Calculated properties

At the LDA level, a (11-20)-oriented YAgSe2 surface (P-3m1) (16.1 Å thick layer) shows an ionization potential of 5.48 eV.
According to PBEsol, a (100)-oriented Ca2CuFeO3S surface (P4/nmm) (9.4 Å thick layer) has a surface energy of 0.84 J/m².
At the HSE06 level, SnGeTe2 (R3m) shows a theoretical smallest direct gap of 1.339 eV.
At the r2SCAN level, BaHfAsPO8 (Cm) shows a volume of 15.3 Å³ per atom.
According to HSE06, neutral Va_La in La2Au3ZnGa4 (P-4m2) (pure-element reservoirs, 30-atom supercell) (remark: doubtful: it includes the strain energy of another functional's geometry) has a formation energy of 4.49 eV.
At the r2SCAN level, neutral Mo_V in VMo2 (Cmcm) (36-site supercell) shows a mean outward shift of the defect site's first shell of neighbours of 0.013 Å and a largest shift of a host atom of 0.018 Å.
At the r2SCAN level, BaPtTe (Cmcm) shows a bulk modulus of 62 GPa.
According to PBEsol, FeCoNi2 (P4/mmm) has a density of states within about 0.4 eV of the Fermi level of 0.845 states/eV per atom, a spin polarisation near the Fermi level of -43.65 % and a largest spin moment on one atom of 2.724 μB.
At the r2SCAN level, neutral Cr_Ni (site 2 of 3) in CrRh2Ni5 (Pbam) (32-site supercell) shows a density of states within about 0.4 eV of the Fermi level of 1.346 states/eV per atom.
According to PBEsol, neutral Va_Mg (8-fold site) in Mg4Au3Ga (P4/mmm) (32-site supercell) (remark: doubtful) has a density of states within about 0.4 eV of the Fermi level of 0.291 states/eV per atom.
According to HSE06, a (100)-oriented Zn7Al surface (I4/mmm) (9.7 Å thick layer) has a work function of 4.39 eV.
At the r2SCAN level, CaMgAu2 (R-3m) shows a lattice constant a of 4.656 Å, a lattice constant c of 14.10 Å, a density of 8.622 g/cm³, a mean distance to the nearest neighbour of 2.838 Å and a shortest distance between two atoms of 2.773 Å.
At the r²SCAN-L level, Pt4PdCu7 (P-3m1) shows a density of states within about 0.4 eV of the Fermi level of 0.420 states/eV per atom.
At the HSE12 level, Tl2MnSnCl6 (R-3) (remark: not the ground state) shows a largest spin moment on one atom of 4.620 μB.
At the BLYP level, Zn2ZrTiSn2O10 (Cm) (remark: doubtful) shows a mean electron effective mass of 0.97 electron masses.
At the HSE06 level, Mg6SSe5 (C2/m) shows a formation energy of -1.43 eV per atom.